Task: estimate the r2SCAN result for Mg2CoRh5B2 in P4/mbm.
Answer: site moments (Co) 2.32 μB

Q: What does r2SCAN+U give for triclinic VKHBP2O9 in P-1?
A: The site moments (V) is 1.55 μB.

Task: estimate the r2SCAN+U result for monoclinic VYSbO6 in Cc.
Answer: site moments (V) 0.81 μB

Q: What does r2SCAN give for tetragonal TlCo13La6 in I4/mcm?
A: The site moments (Tl) is -0.06 μB.

Task: estimate the r2SCAN result for Sc2CoB6 in Pbam.
Answer: site moments (Co) 0.94 μB

Q: What does r2SCAN give for rhombohedral Eu2BN2Br in R-3m?
A: The site moments (Eu) is 6.70 μB and the site moments (N) is -0.03 μB.

Task: estimate the r2SCAN+U+rVV10 result for monoclinic Mn5CuO12 in C2/m.
Answer: site moments (Cu) -0.37 μB

Task: estimate the r2SCAN+rVV10 result for rhombohedral NpLi2KBr6 in R3.
Answer: site moments (Np) 3.77 μB

Task: estimate the r2SCAN result for cubic RuAmBa2O6 in Fm-3m.
Answer: site moments (Am) 4.85 μB, site moments (Ru) -1.33 μB and site moments (O) -0.12 μB

Q: What does r2SCAN+rVV10 give for CrTi2Se6 in C2/m?
A: The site moments (Cr) is 2.69 μB and the site moments (Ti) is 0.06 μB.

Task: estimate the r2SCAN+U result for tetragonal CrCuAsO6 in P4_2nm.
Answer: site moments (Cu) 1.01 μB and site moments (Cr) -1.70 μB

Task: estimate the r2SCAN result for hexagonal Sn2NiSc6 in P-62m.
Answer: site moments (Ni) 0.14 μB and site moments (Sn) -0.06 μB